amorphous HfO2 film surface with an areal OH density of 6.7/nm², reaction C11H19O2* + H2O → Hthd + OH* at a full inhibitor layer of 2,2,6,6-tetramethyl-3,5-heptanedione (enol) (bound by Hthd + OH* → C11H19O2* + H2O; 1.7 per nm²), 1.19 nm² cell; r2SCAN+rVV10 (remark: one patch of a glass that a learned potential made); O-Hf distance of the bond formed in the reaction, in the product geometry: 2.17 Å